At the DFT-r2SCAN level, an O atom (bonded to 1 In, 1 Ga and 1 Zn; 3.46 Å from the defect) at an O vacancy (charge +2; the missing O was bonded to 1 In, 2 Ga and 1 Zn; nearest metals Ga at 2.1 Å, Ga at 2.2 Å, In at 2.5 Å, Zn at 2.8 Å and Ga at 3.7 Å) in InGaZnO4 (amorphous, low density, 5.53 g/cm³) (remark: such values missed their lab check; a learned potential made the glass) shows a C_Q(¹⁷O) of 4.86 MHz and an asymmetry parameter η of the electric field gradient tensor of 0.56.
According to DFT-r2SCAN, an O atom (bonded to 3 In; 3.63 Å from the defect) at an O vacancy holding one H (charge -1; as H on metal; the missing O was bonded to 3 In and 1 Ga; nearest metals In at 2.0 Å, Ga at 2.1 Å, In at 2.5 Å, In at 3.3 Å and In at 3.6 Å) in a-In-Ga-O (cation ratio In:Ga = 3:1) (remark: such values missed their lab check; a learned potential made the glass; it may ionize in a larger cell; metals trap two of the electrons, and in HSE06 such forms are almost never as stable as charge +1; includes a lasting rearrangement of the glass) has a C_Q(¹⁷O) of 5.08 MHz and an asymmetry parameter η of the electric field gradient tensor of 0.62.